Q: What does r²SCAN+rVV10 give for tricarbonyl(trimethylenemethane)ruthenium adsorbed on clean Ta(110) (1.23 nm² supercell) (remark: the adsorbed molecule has a nearly broken bond)?
A: The closest C···Ta contact, C of the molecule to Ta of the surface is 2.15 Å, the closest Ru···Ta contact, Ru of the molecule to Ta of the surface is 2.83 Å, the closest O···Ta contact, O of the molecule to Ta of the surface is 2.24 Å, the Δd_max(Ru–C)/d0 upon adsorption is 75 % and the sum of the Bader net atomic charges over the adsorbed molecule is -4.31 e.